Tricarbonyl(cycloheptatriene)molybdenum adsorbed on a full inhibitor layer of butylphosphonic acid (bound by BuPO3H2 + OH* → PC4H10O3* + H2O; 3.4 per nm²), less one molecule per cell, on amorphous SiO2 with 4.1 OH per nm² (1.45 nm² cell) was studied in HSE06-D3(BJ)//r2SCAN+rVV10 (remark: not checked against measurements; one patch of a glass that a learned potential made; the slab has a lower form), where its adsorption energy for molecular (undissociated) adsorption, negative if favourable equals -0.71 eV.